r2SCAN+D3(BJ) gives W<sub>2</sub>MoS<sub>5</sub>Se [Cm] a calculated energy gap of 1.1 eV.
DFT-PBEsol gives PbSnSSe [P2/m] (-0.5% uniaxial strain along [100]) a calculated energy gap of 0.0 eV.